| formula | case | theory | remark | result |
|---|---|---|---|---|
| otherwise H-covered Si(110) | reaction GeH4(g) → GeH3* + H* (dissociative adsorption; GeH3 goes to the Si atom and H to the Ge atom) at two bonded surface atoms (bare Si and bare Ge), 1.25 nm² cell | HSE06-D3(BJ)//r²SCAN+rVV10 with a CCSD(T) cluster correction | not checked against measurements; one fragment hasn't reached its own site; other bonds change too | reaction energy (from the separated reactants to the product) -0.77 eV |
| the reaction CHOH* → HCO* + H* on Mo(111) | - | optB88-vdW//rev-vdW-DF2 | not checked against measurements | reaction energy (each species adsorbed separately) -0.85 eV |
| bare germanium (001) wafer surface, 2×1 reconstructed | reaction SiH2(g) → SiH2* (addition to dangling bonds; the Si atom bridges the two sites) at neighbouring atoms of two dimers in one row (bare Ge and bare Ge), lateral cell area of 2.56 nm² | HSE06-D3(BJ)//r²SCAN+rVV10 | not checked against measurements; a structure isn't fully relaxed | reaction energy (from the separated reactants to the product) -3.01 eV |
| clean (111) facet of Cu | reaction [C6H6N]* + Hf(OtBu)4 → OtBu* + [C6H6N]Hf(OtBu)3 (Hf(OtBu)4 = tetrakis(tert-butoxo)hafnium) at a full inhibitor layer of aniline (bound by aniline → C6H6N* + ½ H2; 5.4 per nm²), less one molecule per cell,, slab cell with a surface area of 1.48 nm² | rev-vdW-DF2//r²SCAN+rVV10 | not checked against measurements; a surface atom is drawn up, over an unknown barrier | reaction energy (from the separated reactants to the adsorbed products) 1.56 eV; reaction energy (from the separated reactants to the separated products) 1.41 eV |